At the transition-state theory on optB88-vdW//r2SCAN+rVV10 (no better than guessing on published processes) level, the initial uptake of Mo(CO)6 after the inhibitor benzaldehyde (100 Pa; a full layer wherever it stays) on bare W(110) vs. amorphous Si3N4, NH2 and NH densities 4.3 and 4.3 nm⁻² (precursor at 10 Pa) (remark: r2SCAN+rVV10 missed its lab check on sticking probabilities; first steps on ideal surfaces, not a film's selectivity; one patch of a glass that a learned potential made; the slab has a lower form; this approach missed its lab check on selectivity; uptake on W(110) is rough) shows a log10 of the uptake rate on W(110) over that on Si3N4 (150 °C) of 2.0, a log10 of the uptake rate on W(110) over that on Si3N4 (250 °C) of 1.2 and a log10 of the uptake rate on W(110) over that on Si3N4 (350 °C) of 0.4.